Computed values

4-atom Zn cluster on bare β-Si₃N₄(0001), lowest form found, unreacted with the surface; DFT-PBEsol (remark: the same calculation in r2SCAN+rVV10 missed its lab check; the surface is metastable, as it has a lower form); ΔE per atom relative to bulk metal -0.33 eV; energy released per atom on forming the adsorbed cluster from free gas-phase atoms (positive if exothermic) 1.91 eV; splitting energy into 2-atom + 2-atom adsorbed clusters 1.24 eV
Re5 on S-deficient monolayer MoS₂ (freestanding, one S vacancy per 16 top S sites), lowest form found, unreacted with the surface; rev-vdW-DF2 (remark: the same calculation in r2SCAN+rVV10 missed its lab check; rests on an intact structure that is metastable against reacting with the surface); ΔE per atom relative to bulk metal 2.65 eV; energy released per atom on forming the adsorbed cluster from free gas-phase atoms (positive if exothermic) 5.43 eV
a 5-atom Pd cluster on α-cristobalite SiO2(101) with 4.9 F per nm², lowest form found, unreacted with the surface; DFT-PBEsol (remark: the same calculation in r2SCAN+rVV10 missed its lab check); ΔE per atom relative to bulk metal 2.24 eV; energy released per atom on forming the adsorbed cluster from free gas-phase atoms (positive if exothermic) 2.20 eV